According to r2SCAN with spin–orbit coupling, Cs<sub>2</sub>Ag<sub>2</sub>MgBr<sub>6</sub> (cesium silver magnesium bromide) (space group R-3m) has a valence-band spin splitting Δ<sub>v</sub> of 0.00 meV, a valence-band linear Rashba/Dresselhaus spin-splitting coefficient of 0.00 eV Å, a spin-orbit-induced spin splitting in the conduction band of 0.00 meV and a spin-splitting coefficient α for conduction electrons of 0.00 eV Å.
According to r2SCAN with spin–orbit coupling, C<sub>2</sub>H<sub>12</sub>F<sub>6</sub>N<sub>2</sub>Si (space group Pnnm) has a valence-band spin splitting Δ<sub>v</sub> of 0.00 meV, a valence-band linear Rashba/Dresselhaus spin-splitting coefficient of 0.00 eV Å, a spin-orbit-induced spin splitting in the conduction band of 0.00 meV and a spin-splitting coefficient α for conduction electrons of 0.00 eV Å.
At the r2SCAN with spin–orbit coupling level, RbMg<sub>4</sub>BiSb<sub>2</sub> (rubidium magnesium bismuth antimonide) (space group P4/mmm) shows a valence-band spin splitting Δ<sub>v</sub> of 0.00 meV, a valence-band linear Rashba/Dresselhaus spin-splitting coefficient of 0.00 eV Å, a spin-orbit-induced spin splitting in the conduction band of 0.00 meV and a spin-splitting coefficient α for conduction electrons of 0.00 eV Å.
At the r2SCAN with spin–orbit coupling level, Sb<sub>2</sub>AsP (space group Cm) shows a valence-band spin splitting Δ<sub>v</sub> of 37 meV and a spin-orbit-induced spin splitting in the conduction band of 8 meV.
According to r2SCAN with spin–orbit coupling, Li2TlCuCl4 (space group Cmcm) has a valence-band spin splitting Δ<sub>v</sub> of 0.00 meV, a valence-band linear Rashba/Dresselhaus spin-splitting coefficient of 0.00 eV Å, a spin-orbit-induced spin splitting in the conduction band of 0.00 meV and a spin-splitting coefficient α for conduction electrons of 0.00 eV Å.
At the r2SCAN with spin–orbit coupling level, Rb2Cd(SeO3)2 (space group R-3m) shows a valence-band spin splitting Δ<sub>v</sub> of 0.00 meV, a valence-band linear Rashba/Dresselhaus spin-splitting coefficient of 0.00 eV Å, a spin-orbit-induced spin splitting in the conduction band of 0.00 meV and a spin-splitting coefficient α for conduction electrons of 0.00 eV Å.
According to r2SCAN with spin–orbit coupling, MgRbPO<sub>4</sub> (space group Pna2<sub>1</sub>) has a valence-band spin splitting Δ<sub>v</sub> of 0.00 meV and a spin-orbit-induced spin splitting in the conduction band of 0.00 meV.
At the r2SCAN with spin–orbit coupling level, Ag<sub>2</sub>AlF<sub>5</sub> (silver aluminum fluoride) (space group Immm) shows a valence-band spin splitting Δ<sub>v</sub> of 0.00 meV, a valence-band linear Rashba/Dresselhaus spin-splitting coefficient of 0.00 eV Å, a spin-orbit-induced spin splitting in the conduction band of 0.00 meV and a spin-splitting coefficient α for conduction electrons of 0.00 eV Å.
According to r2SCAN with spin–orbit coupling, K<sub>2</sub>TeO<sub>4</sub> (space group Fddd) has a valence-band spin splitting Δ<sub>v</sub> of 0.00 meV, a valence-band linear Rashba/Dresselhaus spin-splitting coefficient of 0.00 eV Å, a spin-orbit-induced spin splitting in the conduction band of 0.00 meV and a spin-splitting coefficient α for conduction electrons of 0.00 eV Å.
At the r2SCAN with spin–orbit coupling level, K<sub>2</sub>Cd<sub>2</sub>SnTe<sub>4</sub> (potassium cadmium tin telluride) (space group C2/m) shows a valence-band spin splitting Δ<sub>v</sub> of 0.00 meV, a valence-band linear Rashba/Dresselhaus spin-splitting coefficient of 0.00 eV Å, a spin-orbit-induced spin splitting in the conduction band of 0.00 meV and a spin-splitting coefficient α for conduction electrons of 0.00 eV Å.
According to r2SCAN with spin–orbit coupling, Ba<sub>2</sub>Ag<sub>2</sub>Se<sub>3</sub> (barium silver selenide) (space group C2/m) has a valence-band spin splitting Δ<sub>v</sub> of 0.00 meV, a valence-band linear Rashba/Dresselhaus spin-splitting coefficient of 0.00 eV Å, a spin-orbit-induced spin splitting in the conduction band of 0.00 meV and a spin-splitting coefficient α for conduction electrons of 0.00 eV Å.
According to r2SCAN with spin–orbit coupling, LiAcNbN<sub>3</sub> (lithium actinium niobium nitride) (space group C2/c) has a valence-band spin splitting Δ<sub>v</sub> of 0.00 meV, a valence-band linear Rashba/Dresselhaus spin-splitting coefficient of 0.00 eV Å, a spin-orbit-induced spin splitting in the conduction band of 0.00 meV and a spin-splitting coefficient α for conduction electrons of 0.00 eV Å.
According to r2SCAN with spin–orbit coupling, ZrK<sub>2</sub>I<sub>2</sub>Br<sub>4</sub> (space group C2/m) has a valence-band spin splitting Δ<sub>v</sub> of 0.00 meV, a valence-band linear Rashba/Dresselhaus spin-splitting coefficient of 0.00 eV Å, a spin-orbit-induced spin splitting in the conduction band of 0.00 meV and a spin-splitting coefficient α for conduction electrons of 0.00 eV Å.
At the r2SCAN with spin–orbit coupling level, Al<sub>2</sub>K<sub>2</sub>As<sub>2</sub>O<sub>7</sub> (space group P-3m1) shows a valence-band spin splitting Δ<sub>v</sub> of 0.00 meV, a valence-band linear Rashba/Dresselhaus spin-splitting coefficient of 0.00 eV Å, a spin-orbit-induced spin splitting in the conduction band of 0.00 meV and a spin-splitting coefficient α for conduction electrons of 0.00 eV Å.
At the r2SCAN with spin–orbit coupling level, Na2Pb2MgO6 (space group C2/m) shows a valence-band spin splitting Δ<sub>v</sub> of 0.00 meV, a valence-band linear Rashba/Dresselhaus spin-splitting coefficient of 0.00 eV Å, a spin-orbit-induced spin splitting in the conduction band of 0.00 meV and a spin-splitting coefficient α for conduction electrons of 0.00 eV Å.
At the r2SCAN with spin–orbit coupling level, C<sub>3</sub>H<sub>6</sub>CdO<sub>6</sub> (space group C2/c) shows a valence-band spin splitting Δ<sub>v</sub> of 0.00 meV, a valence-band linear Rashba/Dresselhaus spin-splitting coefficient of 0.00 eV Å, a spin-orbit-induced spin splitting in the conduction band of 0.00 meV and a spin-splitting coefficient α for conduction electrons of 0.00 eV Å.
At the r2SCAN with spin–orbit coupling level, C9H24Al2N2 (space group P2/c) shows a valence-band spin splitting Δ<sub>v</sub> of 0.00 meV, a valence-band linear Rashba/Dresselhaus spin-splitting coefficient of 0.00 eV Å, a spin-orbit-induced spin splitting in the conduction band of 0.00 meV and a spin-splitting coefficient α for conduction electrons of 0.00 eV Å.
According to r2SCAN with spin–orbit coupling, MgHfN<sub>2</sub> (magnesium hafnium nitride) (space group Pnma) has a valence-band spin splitting Δ<sub>v</sub> of 0.00 meV, a valence-band linear Rashba/Dresselhaus spin-splitting coefficient of 0.00 eV Å, a spin-orbit-induced spin splitting in the conduction band of 0.00 meV and a spin-splitting coefficient α for conduction electrons of 0.00 eV Å.
According to r2SCAN with spin–orbit coupling, C<sub>9</sub>H<sub>14</sub>Br<sub>4</sub> (space group P-1) has a valence-band spin splitting Δ<sub>v</sub> of 0.00 meV, a valence-band linear Rashba/Dresselhaus spin-splitting coefficient of 0.00 eV Å, a spin-orbit-induced spin splitting in the conduction band of 0.00 meV and a spin-splitting coefficient α for conduction electrons of 0.00 eV Å.
According to r2SCAN with spin–orbit coupling, FeSi<sub>2</sub> (iron silicide) (space group Cmce) has a valence-band spin splitting Δ<sub>v</sub> of 0.00 meV, a valence-band linear Rashba/Dresselhaus spin-splitting coefficient of 0.00 eV Å, a spin-orbit-induced spin splitting in the conduction band of 0.00 meV and a spin-splitting coefficient α for conduction electrons of 0.00 eV Å.
According to r2SCAN with spin–orbit coupling, KInSe<sub>2</sub>O<sub>6</sub> (space group Pnma) has a valence-band spin splitting Δ<sub>v</sub> of 0.00 meV, a valence-band linear Rashba/Dresselhaus spin-splitting coefficient of 0.00 eV Å, a spin-orbit-induced spin splitting in the conduction band of 0.00 meV and a spin-splitting coefficient α for conduction electrons of 0.00 eV Å.
According to r2SCAN with spin–orbit coupling, 3R-ZrCl<sub>2</sub> has a valence-band spin splitting Δ<sub>v</sub> of 39 meV and a spin-orbit-induced spin splitting in the conduction band of 22 meV.
According to r2SCAN with spin–orbit coupling, the Li-Sc-Ni-Pb compound LiScNiPb (space group F-43m) has a valence-band spin splitting Δ<sub>v</sub> of 21 meV, a spin-orbit-induced spin splitting in the conduction band of 14 meV and a spin-splitting coefficient α for conduction electrons of 0.25 eV Å.
According to r2SCAN with spin–orbit coupling, Ag<sub>2</sub>NbO<sub>6</sub>P (space group C2/m) has a valence-band spin splitting Δ<sub>v</sub> of 0.00 meV, a valence-band linear Rashba/Dresselhaus spin-splitting coefficient of 0.00 eV Å, a spin-orbit-induced spin splitting in the conduction band of 0.00 meV and a spin-splitting coefficient α for conduction electrons of 0.00 eV Å.
According to r2SCAN with spin–orbit coupling, Rh<sub>3</sub>TeBr<sub>7</sub> (space group P3m1) has a valence-band spin splitting Δ<sub>v</sub> of 32 meV and a spin-orbit-induced spin splitting in the conduction band of 0.00 meV.
At the r2SCAN with spin–orbit coupling level, C<sub>2</sub>H<sub>6</sub>Br<sub>3</sub>InSe (space group Pnma) shows a valence-band spin splitting Δ<sub>v</sub> of 0.00 meV, a valence-band linear Rashba/Dresselhaus spin-splitting coefficient of 0.00 eV Å, a spin-orbit-induced spin splitting in the conduction band of 0.00 meV and a spin-splitting coefficient α for conduction electrons of 0.00 eV Å.
At the r2SCAN with spin–orbit coupling level, CsSrYCl<sub>6</sub> (cesium strontium yttrium chloride) (space group P312) shows a valence-band spin splitting Δ<sub>v</sub> of 16 meV and a spin-orbit-induced spin splitting in the conduction band of 29 meV.
At the r2SCAN with spin–orbit coupling level, Rb<sub>2</sub>LaYTe<sub>4</sub> (rubidium lanthanum yttrium telluride) (space group P2/m) shows a valence-band spin splitting Δ<sub>v</sub> of 0.00 meV, a valence-band linear Rashba/Dresselhaus spin-splitting coefficient of 0.00 eV Å, a spin-orbit-induced spin splitting in the conduction band of 0.00 meV and a spin-splitting coefficient α for conduction electrons of 0.00 eV Å.
According to r2SCAN with spin–orbit coupling, Sr2Ca3P4 (space group P21/c) has a valence-band spin splitting Δ<sub>v</sub> of 0.00 meV, a valence-band linear Rashba/Dresselhaus spin-splitting coefficient of 0.00 eV Å, a spin-orbit-induced spin splitting in the conduction band of 0.00 meV and a spin-splitting coefficient α for conduction electrons of 0.00 eV Å.
According to r2SCAN with spin–orbit coupling, Ge<sub>3</sub>PO<sub>4</sub>F<sub>3</sub> (space group R3) has a valence-band spin splitting Δ<sub>v</sub> of 4 meV, a spin-orbit-induced spin splitting in the conduction band of 0.00 meV and a spin-splitting coefficient α for conduction electrons of 0.10 eV Å.
At the r2SCAN with spin–orbit coupling level, BPSe<sub>4</sub> (space group I-4) shows a valence-band spin splitting Δ<sub>v</sub> of 27 meV, a valence-band linear Rashba/Dresselhaus spin-splitting coefficient of 0.42 eV Å, a spin-orbit-induced spin splitting in the conduction band of 0.00 meV and a spin-splitting coefficient α for conduction electrons of 0.07 eV Å.
At the r2SCAN with spin–orbit coupling level, KLa<sub>2</sub>GaO<sub>5</sub> (potassium lanthanum gallium oxide) (space group I4/mcm) shows a valence-band spin splitting Δ<sub>v</sub> of 0.00 meV, a valence-band linear Rashba/Dresselhaus spin-splitting coefficient of 0.00 eV Å, a spin-orbit-induced spin splitting in the conduction band of 0.00 meV and a spin-splitting coefficient α for conduction electrons of 0.00 eV Å.